Crystal & Symmetry & System & experiment & Method & Remark & Electron affinity [eV] \\
\hline
trigonal MoSTe & No. 164 & 2D sheet, number of layers: 5 & - & PBE+D3(BJ) & doubtful & 3.57 \\
scrutinyite (plumbic oxide) & - & (100) surface plane, film thickness 7.6 Å & - & DFT (PBEsol) & - & 7.28 \\
zinc blende aluminum monophosphide & - & (110) surface plane, film thickness 7.8 Å & - & HSE06 hybrid DFT & - & 4.11 \\
rhombohedral In$_{2}$SeS & No. 160 & 2D sheet, number of layers: 2 & - & r2SCAN+D3(BJ) & doubtful & 4.69 \\
monoclinic diindium trioxide & No. 12 & (110) surface plane, film thickness 6.4 Å & In2O3 (Ia-3): electron affinity = 4.5 eV & DFT (PBEsol) & - & 5.47 \\
B3 magnesium selenide & - & (110) surface plane, film thickness 4.2 Å & - & DFT (PBEsol) & - & 3.37 \\
hafnium(IV) oxide & - & (001)-cut slab, thickness ≈ 8 Å, Zr substituted for the outermost Hf & - & HSE06@PBE & - & 1.37 \\
CdI2-type stannic selenide & - & 2D sheet, 1L & SnSe2 (P-3m1): electron affinity = 5.18 eV (n-type) & HSE06@PBE & - & 5.02 \\